DFT results

formula, case, method, result
third intermediate in the aqueous cleavage of the Si-N bond of Si(NH2)(OH)2-NH2 (a cluster model of silicon nitride) by HF with H3PO4, "3 further explicit waters, etchant at 1 mol/L, its parts already together, associative path; at this point: adduct", ωB97M-V/SMD//B3LYP-D4, Si-N Wiberg bond order (bond to the leaving group) 0.46; intrinsic atomic orbital charge on the central Si 1.91 e; intrinsic atomic orbital charge on the leaving N -0.76 e; Si-F Wiberg bond order (new bond) 0.59
"first transition structure for solution-phase hydrolysis by water of the Si–N linkage of SiF3–NHSiH3, a silicon nitride cluster model", "no further explicit waters, etchant at 1 mol/L, associative path; at this point: Si-O forms and H transfer", ωB97M-V/SMD//B3LYP-D4, Si-N Wiberg bond order (bond to the leaving group) 0.60; intrinsic atomic orbital charge on the central Si 2.03 e; intrinsic atomic orbital charge on the leaving N -1.11 e; Si-O Wiberg bond order (forming bond) 0.44
third transition state in the aqueous cleavage of the Si-N bond of Si(NHSiH3)(NH2)2-NHSiH3 (a cluster model of silicon nitride) by F⁻ with NH4⁺, "3 further explicit waters, etchant at 1 mol/L, its parts already together, associative path; at this point: Si-N breaks", ωB97M-V/SMD//B3LYP-D4, Si-N Wiberg bond order (bond to the leaving group) 0.19; intrinsic atomic orbital charge on the central Si 1.81 e; intrinsic atomic orbital charge on the leaving N -0.99 e
fourth transition state in the aqueous cleavage of the Si-N bond of SiF3-NHSiF3 (a cluster model of silicon nitride) by F⁻, "3 further explicit waters, etchant at 1 mol/L, associative path; at this point: Si-N breaks", ωB97M-V/SMD//B3LYP-D4, Si-N Wiberg bond order (bond to the leaving group) 0.07; intrinsic atomic orbital charge on the central Si 2.03 e; intrinsic atomic orbital charge on the leaving N -1.06 e
second intermediate in the aqueous cleavage of the Si-N bond of Si(NHSiH3)2(NH2)-NHSiH3 (a cluster model of silicon nitride) by HO2⁻ (keeping its O-O bond), "3 further explicit waters, etchant at 1 mol/L, associative path; at this point: adduct", ωB97M-V/SMD//B3LYP-D4, Si-N Wiberg bond order (bond to the leaving group) 0.32; intrinsic atomic orbital charge on the central Si 1.69 e; intrinsic atomic orbital charge on the leaving N -0.97 e; Si-O Wiberg bond order (new bond) 0.68